Simulation summary

r2SCAN-D4//ωB97X-D3(BJ) run on the gas-phase dissociative ionization e⁻ + HO2 → OH⁺ + O + 2 e⁻, parent molecule: hydroperoxyl radical (remark: not checked against measurements) finished: Eth (thermochemical, 0 K) = 15.94 eV
ωB97M-V//ωB97X-D3(BJ) run on reaction PH2F(g) + e⁻ → PH2⁺(g) + F(g) + 2e⁻ (remark: not checked against measurements) finished: Eth (thermochemical, 0 K) = 14.47 eV
r2SCAN-D4//ωB97X-D3(BJ) run on the gas-phase dissociative electron attachment e⁻ + WHF4 → WHF3 + F⁻ (remark: not checked against measurements) finished: Eth (thermochemical, 0 K) = 1.84 eV
ωB97M-V//ωB97X-D3(BJ) run on the gas-phase dissociative ionization e⁻ + Si(nBu)Cl2 → Si(nBu)Cl⁺ + Cl + 2 e⁻ (remark: not checked against measurements) finished: Eth (thermochemical, 0 K) = 11.24 eV